DFT results

an extra O atom in amorphous Zr41Si11N48, mean over cells, without zero-point energy by DFT (r2SCAN) (remark: not checked against measurements; leaves out a cell with no converged saddle; for H in metallic glasses such barriers are mostly above the measured ones; a learned potential made the glass) -> overall activation barrier per atom for permeation from triplet O2 in the gas phase -2.51 eV
one boron atom introduced into the amorphous Ta4N5 structure, in one cell, at the highest saddle of the easiest endless path, with nearby atoms N 1.44, N 1.46, Ta 2.36, Ta 2.39, Ta 2.41, Ta 2.62, Ta 2.77 Å away, without zero-point energy by DFT (r2SCAN) (remark: not checked against measurements; the chain of hops may not join up in DFT; for H in metallic glasses such barriers are mostly above the measured ones; a learned potential made the glass) -> E_a for permeation per atom, referenced to α-rhombohedral B 2.87 eV
one fluorine atom introduced into the amorphous Ti42C17N41 structure, averaged over supercells, no ZPE correction by DFT (r2SCAN) (remark: not checked against measurements; a cell of the glass isn't fully settled; the settled glass's own saddles weren't calculated, which makes the barrier unsure; for H in metallic glasses such barriers are mostly above the measured ones; a learned potential made the glass) -> permeability activation energy E_Φ per atom referenced to F2(g) -1.97 eV
one carbon atom introduced into the amorphous Ru37Ta37N26 structure, in one cell, at the highest saddle of the easiest endless path, with nearby atoms Ru 1.85, Ru 1.87, Ta 2.30, Ta 2.50, Ta 2.51 Å away, without zero-point energy by RPBE on rescaled r²SCAN geometries (remark: not checked against measurements; a cell of the glass isn't fully settled; the settled glass's own saddles weren't calculated, which makes the barrier unsure; for H in metallic glasses such barriers are mostly above the measured ones; a learned potential made the glass) -> solution energy plus diffusion barrier per atom, from diamond 1.51 eV, diffusion activation energy E_D 2.00 eV
one fluorine atom introduced into the amorphous W4N structure, averaged over supercells, no ZPE correction by RPBE on rescaled r²SCAN geometries (remark: not checked against measurements; an unconverged hop may be higher; a cell of the glass isn't fully settled; the settled glass's own saddles weren't calculated, which makes the barrier unsure; for H in metallic glasses such barriers are mostly above the measured ones; a learned potential made the glass) -> permeability activation energy E_Φ per atom referenced to F2(g) 0.61 eV
an extra C atom in amorphous TiN, mean over cells, without zero-point energy by RPBE on rescaled r²SCAN geometries (remark: not checked against measurements; leaves out a cell with no converged saddle; for H in metallic glasses such barriers are mostly above the measured ones; a learned potential made the glass) -> solution energy plus diffusion barrier per atom, from diamond 3.05 eV
one helium atom introduced into the amorphous MoN structure, in one cell, at the highest saddle of the easiest endless path, with nearby atoms Mo 1.89, N 1.92, N 2.14, N 2.16, Mo 2.19, Mo 2.30, Mo 2.32 Å away, without zero-point energy by PBEsol on rescaled r²SCAN geometries (remark: not checked against measurements; an unconverged hop may be higher; the chain of hops may not join up in DFT; for H in metallic glasses such barriers are mostly above the measured ones; a learned potential made the glass) -> activation energy for permeation per atom, referenced to gaseous He 3.80 eV, diffusion activation energy E_D 3.12 eV
one nitrogen atom introduced into the amorphous TaC structure, averaged over supercells, no ZPE correction by PBEsol on rescaled r²SCAN geometries (remark: not checked against measurements; a cell of the glass isn't fully settled; the settled glass's own saddles weren't calculated, which makes the barrier unsure; the chain of hops may not join up in DFT; an unconverged hop may be higher; for H in metallic glasses such barriers are mostly above the measured ones; a learned potential made the glass) -> permeability activation energy E_Φ per atom referenced to N2(g) 1.75 eV
one helium atom introduced into the amorphous Ti35Si22N43 structure, averaged over supercells, no ZPE correction by RPBE on rescaled r²SCAN geometries (remark: not checked against measurements; for H in metallic glasses such barriers are mostly above the measured ones; a learned potential made the glass) -> activation energy for permeation per atom, referenced to gaseous He 2.80 eV
one boron atom introduced into the amorphous TaN structure, in one cell, at the highest saddle of the easiest endless path, with nearby atoms N 2.03, Ta 2.08, Ta 2.13, Ta 2.26, Ta 2.27, Ta 2.28, Ta 2.53 Å away, without zero-point energy by RPBE on rescaled r²SCAN geometries (remark: not checked against measurements; for H in metallic glasses such barriers are mostly above the measured ones; a learned potential made the glass) -> E_a for permeation per atom, referenced to α-rhombohedral B 2.60 eV
an extra O atom in amorphous Ni55W45, in one cell, at the highest saddle of the easiest endless path, with nearby atoms Ni 1.85, W 2.04, W 2.05, W 2.07, Ni 2.14, W 2.49 Å away, without zero-point energy by RPBE on rescaled r²SCAN geometries (remark: not checked against measurements; for H in metallic glasses such barriers are mostly above the measured ones; a learned potential made the glass) -> overall activation barrier per atom for permeation from triplet O2 in the gas phase 0.07 eV
one sulfur atom introduced into the amorphous TiSi structure, single configuration, highest saddle point along the easiest infinite (percolating) pathway, Si/Ti/Ti/Ti neighbours at 2.20/2.25/2.32/2.33 Å, no zero-point correction by DFT (r2SCAN) (remark: not checked against measurements; one hop may have a higher saddle; an unconverged hop may be higher; for H in metallic glasses such barriers are mostly above the measured ones; a learned potential made the glass) -> overall activation barrier per atom for permeation from triplet S2 in the gas phase 0.65 eV